DFT results

reduced-density amorphous InGaZnO₄ (ρ = 4.75 g cm⁻³), O atom (neighbours Ga at 1.83 Å (which has 3 O), In at 2.13 Å (5 O), In at 2.15 Å (6 O); 2.91 Å from the defect) at an O vacancy (charge +1; the missing O was bonded to 2 Ga and 1 Zn; nearest metals Ga at 1.7 Å, Ga at 1.9 Å, Zn at 2.3 Å, Ga at 3.6 Å and In at 3.8 Å) by LAK on r2SCAN geometries (remark: not checked against measurements; a learned potential made the glass; this form is never the stable one in HSE06) → one-third of the trace of the ¹⁷O hyperfine tensor -37.9 MHz, smallest-magnitude ¹⁷O A-tensor principal component -26.0 MHz, intermediate-magnitude principal value of the ¹⁷O hyperfine tensor -26.2 MHz, largest-magnitude principal value of the ¹⁷O hyperfine tensor -61.6 MHz